Calculated properties

Formula  System  Functional  Remark  Result
clean Cu(111)  reaction [C5H4N]* + Ru(chd)(CO)3 → [C5H4N]Ru(chd)(CO)2* + CO (Ru(chd)(CO)3 = tricarbonyl(1,3-cyclohexadiene)ruthenium) at a full inhibitor layer of pyridine (bound by pyridine → C5H4N* + ½ H2; 4.7 per nm²), 1.48 nm² cell, gas at 10 Pa  transition-state theory on r2SCAN+rVV10  not checked against measurements; a surface atom is drawn up, over an unknown barrier; from a constrained structure, not a true saddle; the final products' energy is unknown; with estimated vibrations  base-10 logarithm of the per-site net rate in s⁻¹ at 150 °C, assuming no competing reactions -38.0; base-10 logarithm of the per-site net rate in s⁻¹ at 250 °C, assuming no competing reactions -30.8; base-10 logarithm of the per-site net rate in s⁻¹ at 350 °C, assuming no competing reactions -25.9
amorphous SiO<sub>2</sub> with 4.1×10¹⁴ OH/cm²  reaction O-[C6H15Si]* + HfCl4 → O-HfCl3* + [C6H15Si]Cl at a full inhibitor layer of (tert-butyl)(dimethylamino)dimethylsilane (bound by SiMe2(tBu)(NMe2) + H* → SiC6H15* + C2H7N; 2.1 per nm²), less one molecule per cell,, 1.45 nm² cell, gas at 10 Pa  transition-state theory on r2SCAN+rVV10  not checked against measurements; one patch of a glass that a learned potential made; the slab has a lower form; with estimated vibrations  base-10 logarithm of the per-site net rate in s⁻¹ at 150 °C, assuming no competing reactions -14.7; base-10 logarithm of the per-site net rate in s⁻¹ at 250 °C, assuming no competing reactions -11.9; base-10 logarithm of the per-site net rate in s⁻¹ at 350 °C, assuming no competing reactions -10.2
(110)-oriented W with a (2×1) superstructure of O in threefold hollows (one O per two surface W atoms)  reaction MoO2Cl2 → MoO2Cl* + Cl*, 1.13 nm² cell, gas at 10 Pa  transition-state theory on rev-vdW-DF2//r2SCAN+rVV10  this method missed its lab check on sticking probabilities; a bond of the adsorbed molecule is much longer than in the gas; a lower path may exist; a structure isn't fully relaxed; other bonds change too; the product can fall back, so it assumes a further step that takes 1 s  base-10 logarithm of the per-site net rate in s⁻¹ at 150 °C, assuming no competing reactions 4.1; base-10 logarithm of the per-site net rate in s⁻¹ at 250 °C, assuming no competing reactions 3.8; base-10 logarithm of the per-site net rate in s⁻¹ at 350 °C, assuming no competing reactions 3.3; base-10 logarithm of the per-site net rate in s⁻¹ at 450 °C, assuming no competing reactions 2.2
clean Ru(0001)  reaction C2H3O2* → C2H3O* + O* at a full inhibitor layer of acetic acid (bound by AcOH → C2H3O2* + ½ H2; 7.6 per nm²), 1.57 nm² cell  transition-state theory on optB88-vdW//r2SCAN+rVV10  r2SCAN+rVV10 missed its lab check on layers' densities and losses; faster ways of decomposing weren't searched; other bonds change too; the product can fall back, so it assumes a further step that takes 1 s; the products may lie far above their lowest places; with estimated vibrations  base-10 logarithm of the per-site net rate in s⁻¹ at 150 °C, assuming no competing reactions -23.3; base-10 logarithm of the per-site net rate in s⁻¹ at 250 °C, assuming no competing reactions -18.8; base-10 logarithm of the per-site net rate in s⁻¹ at 350 °C, assuming no competing reactions -15.8; base-10 logarithm of the per-site net rate in s⁻¹ at 450 °C, assuming no competing reactions -13.7
aminated m-HfO<sub>2</sub>(001) with 3.8 bridging NH<sub>2</sub>/nm² and 3.8 bridging OH/nm²  reaction Mo(CO)6 → MoC6O6* (in which its C bonds to the surface's O), 1.06 nm² cell, gas at 10 Pa  transition-state theory on rev-vdW-DF2//r2SCAN+rVV10  this method missed its lab check on sticking probabilities; the product can fall back, so it assumes a further step that takes 1 s; the slab has a lower form; with estimated vibrations  base-10 logarithm of the per-site net rate in s⁻¹ at 150 °C, assuming no competing reactions -14.8; base-10 logarithm of the per-site net rate in s⁻¹ at 250 °C, assuming no competing reactions -14.7; base-10 logarithm of the per-site net rate in s⁻¹ at 350 °C, assuming no competing reactions -14.7; base-10 logarithm of the per-site net rate in s⁻¹ at 450 °C, assuming no competing reactions -14.7
bare Co(0001)  reaction Hf(NEtMe)4 → C12H31HfN4* + H* (by C-H scission; Hf(NEtMe)4 = tetrakis(ethylmethylamido)hafnium), 1.47 nm² cell, gas at 10 Pa  transition-state theory on optB88-vdW//r2SCAN+rVV10  r2SCAN+rVV10 missed its lab check on sticking probabilities; assumes that the H is carried off; with estimated vibrations  base-10 logarithm of the per-site net rate in s⁻¹ at 150 °C, assuming no competing reactions 4.1; base-10 logarithm of the per-site net rate in s⁻¹ at 250 °C, assuming no competing reactions 4.1; base-10 logarithm of the per-site net rate in s⁻¹ at 350 °C, assuming no competing reactions 4.0; base-10 logarithm of the per-site net rate in s⁻¹ at 450 °C, assuming no competing reactions 4.0
pristine TiN(100)  reaction [C4H10N]* + MoCl5 → Cl* + [C4H10N]MoCl4* at a full inhibitor layer of butylamine (bound by BuNH2 → C4H10N* + ½ H2; 5.6 per nm²), less one molecule per cell,, 1.78 nm² cell, gas at 10 Pa  transition-state theory on optB88-vdW//r2SCAN+rVV10  not checked against measurements; from a constrained structure, not a true saddle; in the adsorbed product the ligand only bridges to the surface; no saddle was found; the product can fall back, so it assumes a further step that takes 1 s; the separated products may be too high; with estimated vibrations  base-10 logarithm of the per-site net rate in s⁻¹ at 250 °C, assuming no competing reactions -2.8; base-10 logarithm of the per-site net rate in s⁻¹ at 400 °C, assuming no competing reactions -2.2; base-10 logarithm of the per-site net rate in s⁻¹ at 550 °C, assuming no competing reactions -1.8
non-crystalline Al<sub>2</sub>O<sub>3</sub> with an areal fluorine density of 7.2 atoms nm⁻²  reaction [C6H6N]H* + Ru(EtCp)2 → [C6H6N]Ru(EtCp)* + EtCpH (Ru(EtCp)2 = bis(ethylcyclopentadienyl)ruthenium) at a full inhibitor layer of aniline (bound by aniline → aniline*; 0.9 per nm²), 1.11 nm² cell, gas at 10 Pa  transition-state theory on rev-vdW-DF2//r2SCAN+rVV10  not checked against measurements; an unconfirmed saddle; one patch of a glass that a learned potential made; the separated products may be too high; the slab has a lower form; with estimated vibrations  base-10 logarithm of the per-site net rate in s⁻¹ at 150 °C, assuming no competing reactions -16.2; base-10 logarithm of the per-site net rate in s⁻¹ at 250 °C, assuming no competing reactions -13.0; base-10 logarithm of the per-site net rate in s⁻¹ at 350 °C, assuming no competing reactions -11.0
θ-TaN(0001) (full NH layer at the lattice positions of the next N)  reaction N-H* + MoO2Cl2 → N-MoOCl2(OH)*, 0.89 nm² cell, gas at 10 Pa  transition-state theory on optB88-vdW//r2SCAN+rVV10  r2SCAN+rVV10 missed its lab check on sticking probabilities; a structure isn't fully relaxed; crowded by its periodic images; its electronic state is in doubt; the adsorbed molecule is an ion; the product can fall back, so it assumes a further step that takes 1 s  base-10 logarithm of the per-site net rate in s⁻¹ at 150 °C, assuming no competing reactions -3.1; base-10 logarithm of the per-site net rate in s⁻¹ at 250 °C, assuming no competing reactions -2.7; base-10 logarithm of the per-site net rate in s⁻¹ at 350 °C, assuming no competing reactions -3.9; base-10 logarithm of the per-site net rate in s⁻¹ at 450 °C, assuming no competing reactions -5.2
Si(110) surface with each topmost Si atom capped by one hydrogen atom  reaction Si-H* + Ru(dmbd)(CO)3 → Si-Ru(CO)3(dmbd·H)* (Ru(dmbd)(CO)3 = tricarbonyl(2,3-dimethylbutadiene)ruthenium), 1.25 nm² cell, gas at 10 Pa  transition-state theory on r2SCAN+rVV10  this method missed its lab check on sticking probabilities; the product can fall back, so it assumes a further step that takes 1 s; with estimated vibrations  base-10 logarithm of the per-site net rate in s⁻¹ at 150 °C, assuming no competing reactions -18.4; base-10 logarithm of the per-site net rate in s⁻¹ at 250 °C, assuming no competing reactions -17.5; base-10 logarithm of the per-site net rate in s⁻¹ at 350 °C, assuming no competing reactions -16.9; base-10 logarithm of the per-site net rate in s⁻¹ at 450 °C, assuming no competing reactions -16.4
clean Mo(110)  reaction [C6H12BO2]* + MoCl5 → Cl* + [C6H12BO2]MoCl4* at a full inhibitor layer of pinacolborane (bound by HBpin → BC6H12O2* + ½ H2; 2.6 per nm²), 1.54 nm² cell, gas at 10 Pa  transition-state theory on optB88-vdW//r2SCAN+rVV10  not checked against measurements; each molecule is taken to wait as the bound ion; from a constrained structure, not a true saddle; the adsorbed precursor is ionized, so this holds only at about one per cell; the top is only an upper limit; the top may be a constrained point on the way into the layer; with estimated vibrations  base-10 logarithm of the per-site net rate in s⁻¹ at 250 °C, assuming no competing reactions -1.5; base-10 logarithm of the per-site net rate in s⁻¹ at 400 °C, assuming no competing reactions 1.5; base-10 logarithm of the per-site net rate in s⁻¹ at 550 °C, assuming no competing reactions 0.8
amorphous TiO<sub>2</sub> with 4.1 OH sites per square nanometer on which Ru(PhEt)(Et-chd) has chemisorbed by Ru-O bond formation and H transfer from surface O-H to the Et-chd ligand  reaction Ru(PhEt)(Et-chd·H)* + H2 → Ru(Et-chd·H)(H2)* + PhEt (with the co-reactant's H-H bond parted), 1.46 nm² cell, gas at 10 Pa  transition-state theory on rev-vdW-DF2//r2SCAN+rVV10  not checked against measurements; a lower path may exist; an approximate top, which may be no true saddle; one patch of a glass that a learned potential made; the precursor's own reaction is doubtful  base-10 logarithm of the per-site net rate in s⁻¹ at 150 °C, assuming no competing reactions -11.0; base-10 logarithm of the per-site net rate in s⁻¹ at 250 °C, assuming no competing reactions -8.1; base-10 logarithm of the per-site net rate in s⁻¹ at 350 °C, assuming no competing reactions -6.1; base-10 logarithm of the per-site net rate in s⁻¹ at 450 °C, assuming no competing reactions -4.7
a-Si<sub>3</sub>N<sub>4</sub> surface bearing 4.3 NH<sub>2</sub> groups and 4.3 NH groups per nm²  reaction C2H2N3* + H2O → triazole + OH* at a full inhibitor layer of 1,2,4-triazole (bound by triazole + NH2* → C2H2N3* + NH3; 3.4 per nm²), 1.16 nm² cell, gas at 10 Pa  transition-state theory on HSE06-D3(BJ)//r2SCAN+rVV10  r2SCAN+rVV10 missed its lab check on layers' densities and losses; a higher saddle may lie on the way; a lower path may exist; its edge-sharing tetrahedra may be unusually reactive; one patch of a glass that a learned potential made; the loss may only thin the layer; the slab has a lower form  base-10 logarithm of the per-site net rate in s⁻¹ at 150 °C, assuming no competing reactions -20.8; base-10 logarithm of the per-site net rate in s⁻¹ at 250 °C, assuming no competing reactions -16.9; base-10 logarithm of the per-site net rate in s⁻¹ at 350 °C, assuming no competing reactions -14.2; base-10 logarithm of the per-site net rate in s⁻¹ at 450 °C, assuming no competing reactions -12.2